Computed values

Q: What does hybrid DFT (HSE06) give for the rhombohedral P₂ScZr(112̄0) surface (R3̄m) (3.7 Å film)?
A: The electron work function is 3.60 eV.

Task: estimate the r2SCAN+D3(BJ)-ATM result for orthorhombic CuPdSc (Cmcm).
Answer: E_form -0.60 eV atom⁻¹

Q: What does DFT (r2SCAN) give for the (110) surface of Mg3HfAu4 (P4/mmm) (9.1 Å film)?
A: The electron work function is 4.08 eV.

Q: What does DFT-LDA give for hexagonal Ca₃CoIn₃Sn₂ (P6̄2m)?
A: The DOS within ~0.4 eV of EF is 0.549 states/eV per atom.

Q: What does r2SCAN+SOC give for the (110) surface of Ti3MoGa2 (P4/mmm) (9.0 Å film)?
A: The surface formation energy is 1.97 J/m^2.

Task: estimate the WC result for the Heusler Pd₂SnY(110) surface (9.5 Å film).
Answer: electron work function 3.23 eV

Task: estimate the PET-OMat-S (machine-learned potential) result for the Inᵢ⁰ defect in monoclinic ordered In₀.₃₇₅Ga₀.₅Al₀.₁₂₅Sb (Pm) (32-atom cell, from the pure elements).
Answer: formation enthalpy 1.77 eV

Q: What does DFT (r2SCAN) give for the (11-20) surface of LaAu2ZnAl2 (P-3m1) (6.6 Å film)?
A: The electron work function is 4.05 eV.

Task: estimate the PBEsol+SOC result for the Ta_Al⁰ defect in cubic AlBa₂O₆Ta (Fm3̄m) (40-atom cell) (remark: doubtful: the moment doesn't fit the electron count, so bands are partly filled on this k-mesh).
Answer: net spin magnetisation per cell 0.891 μB, maximum site-projected spin moment 0.279 μB and highest atom-resolved orbital moment mL in absolute value 0.049 μB

Q: What does hybrid DFT (HSE06) give for Si substituting for Mg in NiAs-type MgTe (P63/mmc) (12.5% Si)?
A: The calculated largest gap near EF is 1.531 eV and the calculated energy gap between occupied and unoccupied states is 1.531 eV.
In experiments on undoped MgTe (phase not stated), the band gap is 3.49 eV.

Task: estimate the DFT (PBEsol) result for a neutral Sc-on-Ga antisite (4-fold site) in Sr2ScAu4Ga3 (P-4m2) (30-atom cell, from the pure elements).
Answer: formation enthalpy 0.52 eV

Q: What does N12 give for the Pt_Zn defect in wurtzite OZn (P6₃mc) (1 in 18) (remark: doubtful: it includes the strain energy of another functional's geometry)?
A: The substitutional energy is 5.53 eV.